Q: What does HSE06, on r2SCAN's cells give for Ca₂C₃ (space group P2₁/c)?
A: The HSE06 gap pressure coefficient ∂Eg/∂p is 1.4 meV per GPa.

Task: estimate the HSE result for LiOH (space group P4/nmm).
Answer: magnetic moment per atom 0.00 μB/atom

Task: estimate the r2SCAN+D4 result for NH₄Br₃ (space group Pnma).
Answer: formation energy per atom -0.46 eV per atom

Q: What does r²SCAN give for NiPS (space group P4₁2₁2)?
A: The formation energy per atom is -0.41 eV per atom.